Calculated properties

Task: estimate the transition-state theory on r²SCAN+rVV10 result for the reaction Mo(PhEt)(PhEt·H)* + H2 → MoH(PhEt)* + PhEt·H2 on methylated amorphous SiO2 (a model of SiOCH), with 2.8 Si-CH3 and 1.4 OH per nm², carrying the product of O-H* + Mo(PhEt)2 → O-Mo(PhEt)(PhEt·H)* (1.45 nm² cell, gas at 10 Pa) (remark: not checked against measurements; a lower path may exist; one patch of a glass that a learned potential made; the precursor's own reaction is doubtful; the slab may have a lower form).
Answer: activation energy for reaction out of the adsorbed state from the Arrhenius equation at 250 °C 0.86 eV, log10 of the forward prefactor in s⁻¹ at 250 °C, with the adsorbed state as the initial state 10.3, log10(k/s⁻¹) from the adsorbed state at 250 °C 2.0, log10 of the rate constant of the reverse reaction in s⁻¹ at 250 °C 11.1 and log10 of the reaction probability per impingement at T = 250 °C -11.0

Q: What does r²SCAN+rVV10 give for the reaction Ru(cymene)(chd) → Ru(cymene)* + chd* (Ru(cymene)(chd) = (1,3-cyclohexadiene)(p-cymene)ruthenium) at a full inhibitor layer of butanethiol (bound by BuSH → C4H9S* + ½ H2; 5.6 per nm²) on clean TiN(100) (simulation cell cross-section 1.78 nm²) (remark: not checked against measurements; a structure isn't fully relaxed; a surface atom is drawn up, over an unknown barrier; its electronic state is in doubt; the inhibitors move aside, over an unknown barrier; the reference layer relaxed to a lower form; the top may be a constrained point on the way into the layer)?
A: The apparent activation energy relative to the separated reactants is 8.13 eV.

Task: estimate the transition-state theory on r²SCAN+rVV10 result for the reaction [C2H6N]* + HfI4 → I* + [C2H6N]HfI3 at a full inhibitor layer of bis(dimethylamino)dimethylsilane (bound by SiMe2(NMe2)2 → SiC4H12N* + C2H6N*; 1.3 per nm²) on bare tungsten(110) (1.48 nm² supercell, gas pressure 10 Pa) (remark: not checked against measurements; an unconfirmed saddle; with estimated vibrations).
Answer: base-10 logarithm of the per-site net rate in s⁻¹ at 250 °C, assuming no competing reactions -3.9 and base-10 logarithm of the per-site net rate in s⁻¹ at 350 °C, assuming no competing reactions -3.6

Q: What does transition-state theory on r²SCAN+rVV10 give for bis(acetylacetonato)dicarbonylruthenium adsorbed on a full inhibitor layer of acetic acid (bound by AcOH → C2H3O2* + ½ H2; 7.6 per nm²) on bare ruthenium(0001) (1.57 nm² supercell, gas pressure 10 Pa) (remark: not checked against measurements; with estimated vibrations)?
A: The log₁₀ of the equilibrium fractional surface coverage of the undissociated molecule at 250 °C, reactions excluded is -10.5.

Q: What does transition-state theory on rev-vdW-DF2//r²SCAN+rVV10 give for the reaction [C6H13S]* + Ru(tmm)(CO)3 → [C6H13S]Ru(tmm)(CO)2* + CO (Ru(tmm)(CO)3 = tricarbonyl(trimethylenemethane)ruthenium) at a full inhibitor layer of hexanethiol (bound by HexSH → C6H13S* + ½ H2; 6.1 per nm²) on bare Cu(111) (1.48 nm² cell, gas at 10 Pa) (remark: not checked against measurements; a structure isn't fully relaxed; from a constrained structure, not a true saddle; its electronic state is in doubt; the final products' energy is unknown; with estimated vibrations)?
A: The base-10 logarithm of the per-site net rate in s⁻¹ at 150 °C, assuming no competing reactions is -113.1, the base-10 logarithm of the per-site net rate in s⁻¹ at 250 °C, assuming no competing reactions is -91.7 and the base-10 logarithm of the per-site net rate in s⁻¹ at 350 °C, assuming no competing reactions is -77.2.

Task: estimate the HSE06-D3(BJ)//r²SCAN+rVV10 result for the reaction O-H* + Ru(EtCp)2 → O-Ru(EtCp)* + EtCpH (Ru(EtCp)2 = bis(ethylcyclopentadienyl)ruthenium) at a full inhibitor layer of (dimethylamino)trimethylsilane (bound by SiMe3(NMe2) + H* → SiC3H9* + C2H7N; 3.1 per nm²) on hydroxylated monoclinic HfO2(-111) surface with 2.3 terminal and 2.3 bridging OH groups per nm² (simulation cell cross-section 1.31 nm²) (remark: not checked against measurements; from a constrained structure, not a true saddle).
Answer: apparent activation energy relative to the separated reactants 5.78 eV and ΔETS, inhibited minus uninhibited surface, each at its best site 4.81 eV

Q: What does optB88-vdW//r²SCAN+rVV10 give for the reaction O-H* + MoCl5 → O-MoCl4* + HCl at a full inhibitor layer of ethanol (bound by EtOH + OH* → C2H5O* + H2O; 3.4 per nm²) on amorphous WO3 surface bearing 4.1 OH groups per square nanometer, a model of the native oxide on W metal (simulation cell cross-section 1.46 nm²) (remark: not checked against measurements; a surface atom is drawn up, over an unknown barrier; one patch of a glass that a learned potential made)?
A: The reaction energy including product desorption, relative to the separated reactants is -0.21 eV.

Q: What does transition-state theory on r²SCAN+rVV10 give for the reaction Ru(chd)(CO)2* + H2 → Ru(chd)(CO)2(H2) (which leaves the surface) on hydroxylated monoclinic ZrO2(-111), with 4.5 bridging OH per nm², carrying the product of Ru(chd)(CO)3 → Ru(chd)(CO)2* + CO (1.33 nm² supercell, gas pressure 10 Pa) (remark: not checked against measurements)?
A: The base-10 logarithm of the per-site net rate in s⁻¹ at 150 °C, assuming no competing reactions is -4.3, the base-10 logarithm of the per-site net rate in s⁻¹ at 250 °C, assuming no competing reactions is -2.7, the base-10 logarithm of the per-site net rate in s⁻¹ at 350 °C, assuming no competing reactions is -1.6 and the base-10 logarithm of the per-site net rate in s⁻¹ at 450 °C, assuming no competing reactions is -0.7.

Task: estimate the transition-state theory on rev-vdW-DF2//r²SCAN+rVV10 result for the reaction MoO2Cl2 → MoO2Cl2* (between the inhibitors) at a full inhibitor layer of CF3C2H4SH (bound by CF3C2H4SH → C3H4SF3* + ½ H2; 5.9 per nm²), less one molecule per cell, on bare molybdenum(110) (1.54 nm² supercell, gas pressure 10 Pa) (remark: not checked against measurements; from a constrained structure, not a true saddle; the reference layer relaxed to a lower form; the top may be a constrained point on the way into the layer; with estimated vibrations).
Answer: base-10 logarithm of the per-site net rate in s⁻¹ at 250 °C, assuming no competing reactions -6.0, base-10 logarithm of the per-site net rate in s⁻¹ at 400 °C, assuming no competing reactions -4.7 and base-10 logarithm of the per-site net rate in s⁻¹ at 550 °C, assuming no competing reactions -3.9

Task: estimate the r²SCAN+rVV10 result for bis(tert-butylimido)bis(dimethylamido)molybdenum adsorbed on H-terminated Si(100)-(2×1), one H per surface dimer atom (simulation cell cross-section 2.36 nm²) (remark: not checked against measurements).
Answer: molecular ΔE_ads (negative for binding) -0.68 eV

Task: estimate the optB88-vdW//r²SCAN+rVV10 result for the reaction [C9H21NO3Si]H* + Hf(NMe2)4 → [C9H21NO3Si]Hf(NMe2)3* + HNMe2 (Hf(NMe2)4 = tetrakis(dimethylamido)hafnium) at a full inhibitor layer of (3-aminopropyl)triethoxysilane (bound by APTES → SiC9H22NO3* + H*; 1.7 per nm²) on amorphous Si3N4 surface with 4.3 NH2 nm⁻² and 4.3 NH nm⁻² (simulation cell cross-section 1.16 nm²) (remark: not checked against measurements; an unconfirmed saddle; its edge-sharing tetrahedra may be unusually reactive; one patch of a glass that a learned potential made; the reference layer relaxed to a lower form; the slab has a lower form).
Answer: apparent activation energy relative to the separated reactants -0.34 eV and activation barrier from the adsorbed state 0.94 eV